Formula & Symmetry & Method & Remark & Formation energy [eV per atom] \\
\hline
ZnCd$_2$Mg$_3$Se$_6$ & No. 156 & DFT (PBEsol) & - & -0.89 \\
V2Pt6B & Fm-3m & MACE-MPA-0 (machine-learned potential) & - & -0.26 \\
Mn$_2$SrO$_8$ & No. 164 & LAK & doubtful: it includes the strain energy of another functional's geometry & -1.58 \\
C$_{16}$H$_{11}$ClO & No. 1 & DFT (LDA) & doubtful: it includes the strain energy of another functional's geometry & -0.10 \\
C$_{16}$H$_4$Cl$_4$N$_4$ & No. 2 & HSE06+D3(BJ) & doubtful: it includes the strain energy of another functional's geometry & 0.12 \\
IrTeBr & No. 59 & DFT (PBEsol) & doubtful: it includes the strain energy of another functional's geometry & -0.21 \\
Li$_2$GeO$_3$ & No. 44 & RPA@r2SCAN & - & -2.15 \\
PdMnN$_2$ & No. 122 & PET-OMat-S (machine-learned potential) & - & 0.04 \\
RbHSe & P21/m & PET-MAD-S 1.6 (machine-learned potential) & - & -0.82 \\
ordered Sn$_{0.5}$Si$_{0.125}$Ge$_{0.375}$ & No. 25 & DFT (PBEsol) & - & 0.09 \\
ordered Mg$_{0.5}$Cd$_{0.5}$Se & No. 166 & PBEsol+D3(BJ) & - & -0.86 \\
Pb2LaBiO6 & C2/m & WC & doubtful: it includes the strain energy of another functional's geometry & -1.62 \\
AuPt$_5$ & No. 65 & LAK & - & 0.04 \\
As$_3$NbO$_7$ & No. 20 & MACE-MPA-0 (machine-learned potential) & doubtful: it relaxed to a cell whose proportions differ from the given one's by over 8% & -1.63 \\
IrSr$_2$ & No. 140 & DFT (PBEsol) & - & -0.05 \\
MnFe & No. 221 & BEEF-vdW & - & 0.11 \\